Calculated properties

Q: What does rSCAN give for intermetallic ZrNbFe2 (P4/mmm, No. 123) (remark: doubtful)?
A: The net magnetic moment is 0.36 μB per atom.

Task: estimate the AM05 result for RbNaTeBr4Cl2 (C2, No. 5) (remark: doubtful: it includes the strain energy of another functional's geometry).
Answer: formation energy -1.08 eV per atom

Task: estimate the OFR2 result for the magnesium lanthanum tin oxide MgLa2SnO6 (R-3, No. 148).
Answer: formation energy -2.93 eV per atom

Q: What does Stillinger-Weber (force field) give for ordered Cd0.5Hg0.5S (P-4m2, No. 115) (SL with (m, n) = (3, 3))?
A: The volume is 25.0 Å³ per atom.

Task: estimate the DFT-r2SCAN result for intermetallic Au2Cu (C2/m, No. 12).
Answer: lattice constant a 4.076 Å, lattice constant b 4.083 Å, lattice constant c 5.955 Å, density 16.27 g/cm³, mean distance to the nearest neighbour 2.668 Å and mean distance from Cu to its 12 nearest neighbours 2.745 Å

Task: estimate the DFT-HSE06 result for the tantalum tungsten molybdenum nitride Ta2WMoN4 (P3m1, No. 156).
Answer: calculated band gap 0.00 eV

Q: What does v2-sregTM give for VWS3Se (P3m1, No. 156)?
A: The density of states within about 0.2 eV of the Fermi level is 0.173 states/eV per atom, the spin polarisation near the Fermi level is -53.61 % and the largest spin moment on one atom is 0.856 μB.

Task: estimate the BLYP result for CsCo2P2 (I4/mmm).
Answer: volume 21.4 Å³ per atom

Q: What does DFT (LDA) give for hexagonal ZrO (P-62m, No. 189)?
A: The formation energy is -3.11 eV per atom.

Q: What does LAK give for intermetallic VPt5 (Cmmm, No. 65)?
A: The density of states within about 0.2 eV of the Fermi level is 1.024 states/eV per atom, the spin polarisation near the Fermi level is 25.10 % and the largest spin moment on one atom is 1.483 μB.

Q: What does BEEF-vdW give for SbNO (Cc, No. 9) ((001)-plane biaxial strain: +0.5%) (remark: without LO-TO splitting)?
A: The highest zone-center phonon frequency is 812 cm⁻¹.

Q: What does MS1 give for GaAl3N2As2 (P3m1, No. 156)?
A: The density of states within about 0.2 eV of the Fermi level is 0.072 states/eV per atom.

Q: What does DFT-HSE06 give for intermetallic Nb2TaMo3 (P4mm, No. 99)?
A: The formation energy is -0.14 eV per atom.

Task: estimate the RS-DDH+SOC result for In2TeS4 (C2/m, No. 12).
Answer: calculated band gap 1.86 eV

Task: estimate the DFT-r2SCAN result for TiIrRhPt (Pmmm) (+3% uniaxial strain along [100], other dimensions held) (remark: without LO-TO splitting).
Answer: highest zone-center phonon frequency 208 cm⁻¹

Q: What does DFT-HSE06 give for intermetallic SrMgZn2 (R-3m, No. 166)?
A: The bulk modulus is 33 GPa.

Q: What does DFT-HSE06 give for D0a NbNi3 (+1.6% (010) biaxial strain, out-of-plane dimension fixed)?
A: The calculated band gap is 0.00 eV.

Task: estimate the DFT-r2SCAN result for the hafnium vanadium nitride HfV3N2 (Amm2, No. 38) (remark: without LO-TO splitting).
Answer: highest zone-center phonon frequency 626 cm⁻¹

Task: estimate the MS0 result for Nb2Ru (P-3m1) (at 4 GPa).
Answer: volume 15.9 Å³ per atom

Task: estimate the TPSSh result for ZrRhBi (F-43m).
Answer: calculated band gap 1.37 eV

Task: estimate the r2SCAN+rVV10 result for Sc2GeSb (R-3m).
Answer: volume 22.9 Å³ per atom

Task: estimate the MS-B86bl result for ordered Nb2In0.5Ga0.5 (C2/m, No. 12).
Answer: density of states within about 0.2 eV of the Fermi level 0.943 states/eV per atom

Q: What does PET-OMat-S (machine-learned potential) give for wurtzite ZnO (P63mc)?
A: The mean lattice thermal conductivity at 300 K is 47.52 W/(m K), the lattice thermal conductivity across the c axis at 300 K is 44.86 W/(m K), the lattice thermal conductivity along the c axis at 300 K is 52.84 W/(m K) and the mean lattice thermal conductivity at 300 K with a single isotope of each element is 51.92 W/(m K).
Experiment gives it a thermal conductivity of 0.54 W/(cm K) (wurtzite, approximate value), a thermal conductivity of 60 W/(m K) (wurtzite, in the basal plane) and a thermal conductivity of 54 W/(m K) (single crystal, along c, 300 K).

Task: estimate the rSCAN result for the strontium gallium silicide SrGaSi (I41md, No. 109) (remark: doubtful: it includes the strain energy of another functional's geometry).
Answer: formation energy -0.48 eV per atom